First-principles data

When WMo [Fd-3m] is calculated with PBEsol + spin-orbit coupling, the superconducting transition temperature for μ* = 0.10 is 0.20 K and the superconducting transition temperature for μ* = 0.16 is 0.00 K.
When Nb2CTeS [P3m1] is calculated with PBEsol + spin-orbit coupling, the superconducting transition temperature for μ* = 0.10 is 0.00 K and the superconducting transition temperature for μ* = 0.16 is 0.00 K.
We ran r²SCAN on ScAu4 [I4/m] and found that its superconducting transition temperature for μ* = 0.10 is 0.00 K and its superconducting transition temperature for μ* = 0.16 is 0.00 K.
When PtSbS [P213] is calculated with r²SCAN, the superconducting transition temperature for μ* = 0.10 is 3.9 K and the superconducting transition temperature for μ* = 0.16 is 1.7 K.
When Sc2Rh3In [P-3m1] is calculated with r²SCAN, the superconducting transition temperature for μ* = 0.10 is 0.00 K and the superconducting transition temperature for μ* = 0.16 is 0.00 K.
We ran r²SCAN on SrAuAl [P213] and found that its superconducting transition temperature for μ* = 0.10 is 0.00 K and its superconducting transition temperature for μ* = 0.16 is 0.00 K.
We ran r²SCAN on Sr2Pd3P3 [Immm] and found that its superconducting transition temperature for μ* = 0.10 is 0.47 K and its superconducting transition temperature for μ* = 0.16 is 0.00 K.